First-principles data

compound & case & method & remark & relative energy (polar Pca2_1 phase = 0) [meV per formula unit] \\
\hline
monoclinic (P21/c) Hf0.5Zr0.5O2 with Yb on 6.25% of the cation sites and compensating vacancies on 1.56% of the O sites & stress-free, one quasi-random Hf15Zr15Yb2O63 cell & r2SCAN+rVV10 & not checked against measurements & -31.0 \\
charge-compensated Mo-doped monoclinic HfO$_{2}$ (P21/c) with Mo on 6.25% of the metal sites and metal vacancies on 3.12% of the metal sites & fully relaxed, single Hf$_{29}$Mo$_{2}$O$_{64}$ SQS & r2SCAN+rVV10 & not checked against measurements & -47.4 \\
Pbcn-phase Hf$_{0.5}$Zr$_{0.5}$O$_{2}$ & fully relaxed, single Hf$_{16}$Zr$_{16}$O$_{64}$ SQS & r²SCAN & not checked against measurements & 46.5 \\
Nd-doped tetragonal (P42/nmc) ZrO$_{2}$ with Nd on 6.25% of cation sites and compensating vacancies on 1.56% of O sites & fully relaxed, single Zr$_{30}$Nd$_{2}$O$_{63}$ SQS & PBEsol & the same calculation in r2SCAN+rVV10 missed its lab check & -2.4 \\
monoclinic (P21/c) Hf0.5Zr0.5O2 with Gd on 6.25% of the cation sites, Ga on 6.25% of the cation sites and compensating vacancies on 3.12% of the O sites & stress-free, one quasi-random Hf14Zr14Gd2Ga2O62 cell & LDA & not checked against measurements & -23.7 \\
P21/c monoclinic ZrO$_{2}$ with 6.25% Ga and 6.25% Sc cation-site substitution and 3.12% compensating O-site vacancies & fully relaxed, single Zr$_{28}$Ga$_{2}$Sc$_{2}$O$_{62}$ SQS & LDA & not checked against measurements; the polar phase is strongly distorted & -33.7 \\
aluminum–silicon co-doped tetragonal ZrO$_{2}$ (P42/nmc), on 12.5% and 6.25% of cation sites respectively, with 3.12% of O sites vacant as compensation & fully relaxed, single Zr$_{26}$Al$_{4}$Si$_{2}$O$_{62}$ SQS & HSE06 on r2SCAN+rVV10 geometries & the same calculation in r2SCAN+rVV10 missed its lab check; the polar phase is strongly distorted & -120.6 \\
co-substituted orthorhombic HfO$_{2}$ (space group Pbcn, No. 60) with 12.5% Sc occupancy of the cation sites and 6.25% F occupancy of the anion sites & fully relaxed, single Hf$_{28}$Sc$_{4}$O$_{60}$F$_{4}$ SQS & PBEsol & not checked against measurements & 65.8 \\
antipolar o-HfO$_{2}$ (Pbca) doped with 3.12 cat.% Al and with F on 1.56% of the anion sites & fully relaxed, single Hf$_{31}$AlO$_{63}$F SQS & LDA & not checked against measurements & -11.4 \\
tetragonal P42/nmc phase of HfO$_{2}$ with Si on 6.25% of the cation sublattice and charge-uncompensated vacancies on 3.12% of the O sublattice & fully relaxed, single Hf$_{30}$Si$_{2}$O$_{62}$ SQS & PBEsol & the same calculation in r2SCAN+rVV10 missed its lab check & 11.7 \\
monoclinic (P21/c) Hf0.5Zr0.5O2 with Al on 6.25% of the cation sites, Sc on 6.25% of the cation sites and compensating vacancies on 3.12% of the O sites & stress-free, one quasi-random Hf14Zr14Al2Sc2O62 cell & r²SCAN & not checked against measurements; a more distorted form of the stress-free polar phase is lower & -54.5 \\
non-polar Pbcn-phase HfO$_{2}$:Sn (6.25% cation-site substitution) with uncompensated vacancies on 3.12% of the O sites & fully relaxed, single Hf$_{30}$Sn$_{2}$O$_{62}$ SQS & PBEsol & not checked against measurements & 68.0 \\